First-principles data

We ran ωB97M-V//ωB97X-D3(BJ) on the gas-phase oxidative addition Pt(acac)2 + H2O → PtH(acac)2(OH) (acac: acetylacetonate) and found that its Eckart tunnelling correction κ for the highest-energy TS at 100 °C is 3.3, its Eckart tunnelling correction κ for the highest-energy TS at 200 °C is 2, its Eckart tunnelling correction κ for the highest-energy TS at 300 °C is 1.6 and its Eckart tunnelling correction κ for the highest-energy TS at 400 °C is 1.4.
We ran ωB97M-V//ωB97X-D3(BJ) on the homogeneous gas reaction in which Pt(CH₃)₂ oxidatively adds N₂H₄ to afford Pt(CH₃)₂(NH₂)₂ (remark: spin-contaminated) and found that its Eckart tunnelling correction κ for the highest-energy TS at 100 °C is 1.2, its Eckart tunnelling correction κ for the highest-energy TS at 200 °C is 1.1, its Eckart tunnelling correction κ for the highest-energy TS at 300 °C is 1.1 and its Eckart tunnelling correction κ for the highest-energy TS at 400 °C is 1.1.
We ran ωB97M-V//ωB97X-D3(BJ) on the vapor-phase ligand metathesis of Rh(CH₂CHCH₂)₃ with Al(CH₃)₃ giving Rh(CH₂CHCH₂)₂(CH₃) and Al(CH₂CHCH₂)(CH₃)₂ and found that its Eckart tunnelling correction κ for the highest-energy TS at 100 °C is 1, its Eckart tunnelling correction κ for the highest-energy TS at 200 °C is 1, its Eckart tunnelling correction κ for the highest-energy TS at 300 °C is 1 and its Eckart tunnelling correction κ for the highest-energy TS at 400 °C is 1.
We ran ωB97M-V//ωB97X-D3(BJ) on the gas-phase protolysis SiBr4 + HCOOH → SiBr3OCHO + HBr and found that its Eckart tunnelling correction κ for the highest-energy TS at 100 °C is 1, its Eckart tunnelling correction κ for the highest-energy TS at 200 °C is 1, its Eckart tunnelling correction κ for the highest-energy TS at 300 °C is 1 and its Eckart tunnelling correction κ for the highest-energy TS at 400 °C is 1.
When the gas-phase addition reaction of MoO₂F₂ with H₂ giving MoH(O)(OH)F₂ is calculated with ωB97M-V//ωB97X-D3(BJ), the Eckart tunnelling correction κ for the highest-energy TS at 100 °C is 13, the Eckart tunnelling correction κ for the highest-energy TS at 200 °C is 3.8, the Eckart tunnelling correction κ for the highest-energy TS at 300 °C is 2.3 and the Eckart tunnelling correction κ for the highest-energy TS at 400 °C is 1.8.
We ran ωB97M-V//ωB97X-D3(BJ) on the gas-phase protolysis Al(C2H5)3 + HCl → Al(C2H5)2Cl + C2H6 and found that its Eckart tunnelling correction κ for the highest-energy TS at 100 °C is 1, its Eckart tunnelling correction κ for the highest-energy TS at 200 °C is 1, its Eckart tunnelling correction κ for the highest-energy TS at 300 °C is 1 and its Eckart tunnelling correction κ for the highest-energy TS at 400 °C is 1.
When the gas-phase reaction MoH2Cp2 + Si(NH2)4 → MoH(NH2)Cp2 + SiH(NH2)3 (second reactant: a molecular model of an amino group; surface modeled: silicon nitride) is calculated with ωB97M-V//ωB97X-D3(BJ), the Eckart tunnelling correction κ for the highest-energy TS at 100 °C is 1, the Eckart tunnelling correction κ for the highest-energy TS at 200 °C is 1, the Eckart tunnelling correction κ for the highest-energy TS at 300 °C is 1 and the Eckart tunnelling correction κ for the highest-energy TS at 400 °C is 1.
When the gas-phase ligand exchange WF6 + Zn(C2H5)2 → W(C2H5)F5 + Zn(C2H5)F is calculated with ωB97M-V//ωB97X-D3(BJ), the Eckart tunnelling correction κ for the highest-energy TS at 100 °C is 1, the Eckart tunnelling correction κ for the highest-energy TS at 200 °C is 1, the Eckart tunnelling correction κ for the highest-energy TS at 300 °C is 1 and the Eckart tunnelling correction κ for the highest-energy TS at 400 °C is 1.
When the gas-phase reaction MoOF4 + SiH3NHSiH3 → MoO(N(SiH3)2)F3 + HF (second reactant: a molecular model of an imide bridge; surface modeled: silicon nitride) is calculated with ωB97M-V//ωB97X-D3(BJ) (ωB97X-V for some structures), the Eckart tunnelling correction κ for the highest-energy TS at 100 °C is 1.4, the Eckart tunnelling correction κ for the highest-energy TS at 200 °C is 1.3, the Eckart tunnelling correction κ for the highest-energy TS at 300 °C is 1.2 and the Eckart tunnelling correction κ for the highest-energy TS at 400 °C is 1.1.
We ran ωB97M-V//ωB97X-D3(BJ) on the gas-phase reaction MoOF4 + C6H5OH → MoO(OC6H5)F3 + HF (second reactant: a molecular model of a phenolic hydroxyl; surface modeled: an oxidised carbon mask, or a resist) and found that its Eckart tunnelling correction κ for the highest-energy TS at 100 °C is 1.4, its Eckart tunnelling correction κ for the highest-energy TS at 200 °C is 1.2, its Eckart tunnelling correction κ for the highest-energy TS at 300 °C is 1.2 and its Eckart tunnelling correction κ for the highest-energy TS at 400 °C is 1.1.
We ran ωB97M-V//ωB97X-D3(BJ) on the gas-phase reaction H2O + cyclo[CH2SiH2CH2SiH2] → CH3SiH2CH2SiH2OH (second reactant: a molecular model of a carbosilane ring of two Si; surface modeled: a low-k organosilicate) and found that its Eckart tunnelling correction κ for the highest-energy TS at 100 °C is 1.4, its Eckart tunnelling correction κ for the highest-energy TS at 200 °C is 1.3, its Eckart tunnelling correction κ for the highest-energy TS at 300 °C is 1.2 and its Eckart tunnelling correction κ for the highest-energy TS at 400 °C is 1.1.
We ran ωB97M-V//ωB97X-D3(BJ) on the gas-phase proton-transfer reaction NiCl₂ + HCOOH → Ni(HCOO)Cl + HCl and found that its Eckart tunnelling correction κ for the highest-energy TS at 100 °C is 1, its Eckart tunnelling correction κ for the highest-energy TS at 200 °C is 1, its Eckart tunnelling correction κ for the highest-energy TS at 300 °C is 1 and its Eckart tunnelling correction κ for the highest-energy TS at 400 °C is 1.